{"formula": "HfSiO4", "sg": "I41/amd", "case": "vacancy of O next to a vacancy of O, charge -3, spin 1/2, about C1 symmetry, nucleus: O with 1 Si at 1.62 Å and 2 Hf at 2.09 to 2.26 Å, 2.26 Å from the atom with the most spin", "xc": "DD-PBE0 on HSE06 geometries", "isotropic hyperfine interaction with the oxygen-17 nucleus [MHz]": -7.99, "uniaxial hyperfine constant b of the oxygen-17 nucleus (A∥ = a + 2b) [MHz]": -4.34, "¹⁷O quadrupole coupling constant [MHz]": -3.23, "∫(ρ↑ − ρ↓) dV over the atom's Voronoi cell [electrons]": 0.045}
{"formula": "gas-phase ion-pair formation e⁻ + Mo(OMe) → Mo⁺ + OCH3⁻ + e⁻", "xc": "r²SCAN-D4//ωB97X-D3(BJ)", "remark": "not checked against measurements", "0 K thermochemical threshold energy [eV]": 9.01}
{"formula": "one W atom on free-standing pristine monolayer GaSe", "xc": "HSE06+rVV10 on r²SCAN+rVV10 geometries", "remark": "not checked against measurements; the top is a crossing of two electronic states; a trap on the path costs more to leave", "ΔE‡ for passage through the sheet, relative to the landing site [eV]": 0.32}
{"formula": "OH-terminated amorphous SiO2 (4.1 OH nm⁻²)", "case": "isopropoxodimethylaluminium adsorbed, 1.45 nm² cell", "xc": "transition-state theory on rev-vdW-DF2//r²SCAN+rVV10", "remark": "not checked against measurements; one patch of a glass that a learned potential made; the reference surface relaxed to a lower form; the slab has a lower form", "k_B T² d ln k_des/dT for molecular desorption at 250 °C [eV]": 1.56, "lg(k_des/s⁻¹), molecular desorption, T = 150 °C": 2.0, "lg(k_des/s⁻¹), molecular desorption, T = 250 °C": 5.5, "lg(k_des/s⁻¹), molecular desorption, T = 350 °C": 7.9, "lg(k_des/s⁻¹), molecular desorption, T = 450 °C": 9.6}